the (11-20) rhombohedral CdSnAs₂ surface [R-3m] (t_film = 8.0 Å) was studied in r²SCAN, where its mean distance to the nearest neighbour equals 2.702 Å, its distance between the film's outermost nuclei equals 6.100 Å and its shortest distance between two atoms equals 2.685 Å.

A neutral S vacancy in a sheet of WSSe (36-atom cell) was studied in PBE (remark: doubtful), where its ionization potential equals 5.68 eV.

Neutral V_Mg (site 2 of 2) in trigonal Mg₃H₄O₅ [P-3m1] (48 atoms per supercell) was studied in r²SCAN+rVV10, where its net spin moment of the cell equals 1.961 μB and its largest spin moment on one atom equals 0.280 μB.

tetragonal RuNiAl₂ [P4/mmm] was studied in PBE, where its lowest optical phonon at the zone centre (negative if imaginary) equals 166.3 cm⁻¹.